First-principles data

indium monosulfide (InS) (No. 194) by r2SCAN+rVV10+SOC => mean electron effective mass 0.17 electron masses [experiment: InS (orthorhombic, Pnnm): electron mass = 0.4 m_e]
In3Ga2P4As (R3m), +0.75% uniaxial strain along [0001] by DFT (PBE) (remark: doubtful: the gap is so narrow that the bands may be inverted) => mean electron effective mass 0.03 electron masses
rhombohedral barium titanium oxide, +0.8% uniaxial strain along [0001] by DFT (PBEsol) (remark: doubtful) => mean electron effective mass 1.09 electron masses [experiment: unstrained BaTiO3 (phase not stated): electron mass = 10 m_e (smallest effective mass, slightly oxygen-deficient)]
CaMg₂Bi₂ (No. 164) by DFT (PBEsol) => mean electron effective mass 0.04 electron masses
InAlN₂ (No. 156), +1.5% uniaxial strain along [1-100] by DFT (PBEsol) => mean electron effective mass 0.14 electron masses
Ge2SbAsSe5 (P3m1) by GLLB-SC => mean electron effective mass 0.41 electron masses
Al3PAs2 (P3m1) by revPBE+D3(BJ) => mean electron effective mass 0.34 electron masses
H₄MnO₂Br₂ (No. 12) by r2SCAN meta-GGA (remark: not the ground state; doubtful) => mean electron effective mass 1.84 electron masses
PbS2O5 (P21/c), +3% biaxial strain in the (001) plane by DFT (PBEsol) (remark: doubtful) => mean electron effective mass 1.49 electron masses
ScBi₃O₆ (No. 164) by DFT (PBE) => mean electron effective mass 0.57 electron masses
silicon dioxide (SiO₂) (No. 15) by PBE+D3 => mean electron effective mass 0.53 electron masses [experiment: SiO2 (amorphous): electron mass = 0.5 m_e (film, tunnelling effective mass, thermally grown thin oxide, Fowler-Nordheim tunnelling)]
Sr₂ZrSnO₆ (No. 38) by DFT (PBEsol) => mean electron effective mass 0.32 electron masses
β-Si3N4 (P63/m) by GFN1-xTB (tight binding) => mean electron effective mass 1.25 electron masses [experiment: Si3N4 (amorphous): electron mass = 0.5 m_e (film, approximate value)]
In₃GaSe₄ (No. 8) by PBE+D3(BJ) => mean electron effective mass 0.07 electron masses
MgZnO₂ (No. 8), +3% uniaxial strain along [001] by PW91 => mean electron effective mass 0.26 electron masses
AlCl3 (C2/m), +2.4% biaxial strain in the (001) plane, other dimensions held by DFT-LDA => mean electron effective mass 0.48 electron masses
BaPbZrSnO₆ (No. 47) by DFT (PBE) => mean electron effective mass 0.42 electron masses
SnSi₂C₃ (No. 8), -1.5% biaxial strain in the (001) plane by DFT (PBE) => mean electron effective mass 0.31 electron masses
scandium mononitride (ScN) (No. 216), on the lattice of GaN by DFT (PBEsol) => mean electron effective mass 0.79 electron masses
PbZnO₂ (No. 129) by DFT-LDA => mean electron effective mass 0.26 electron masses
WSSe, sheet, +4% uniaxial strain along a shortest lattice vector by vdW-DF-C09 => mean electron effective mass 0.34 electron masses
BaSrMg₄P₄ (No. 164) by DFT (PBE) => mean electron effective mass 0.51 electron masses
Pb₂TiSnO₆ (No. 99), -2.4% uniaxial strain along [001] by DFT (PBE) => mean electron effective mass 0.46 electron masses
cubic double perovskite Sr₂GaSbO₆ by rSCAN => mean electron effective mass 0.22 electron masses
ZnSiN2 (R3m) by DFT (PBE) => mean electron effective mass 0.23 electron masses
Cd₄BeZnSe₂Te₄ (No. 156) by DFT (PBE) => mean electron effective mass 0.09 electron masses
Sr₂ZnN₂ (No. 139) by DFT-LDA => mean electron effective mass 0.33 electron masses
HfZrSn₂Se₈ (No. 5), -2% biaxial strain in the (010) plane by r2SCAN meta-GGA => mean electron effective mass 0.56 electron masses
BiGe₂InTe₅ (No. 156) by LAK (remark: doubtful: the gap is so narrow that the bands may be inverted) => mean electron effective mass 0.15 electron masses
PbMg₃S₄ (No. 160) by BLYP => mean electron effective mass 0.84 electron masses
InGaSeTe (No. 160) by PBEsol+D3 (remark: doubtful: the gap is so narrow that the bands may be inverted) => mean electron effective mass 0.06 electron masses
TeBr2 (P42/mnm) by rev-vdW-DF2 => mean electron effective mass 0.35 electron masses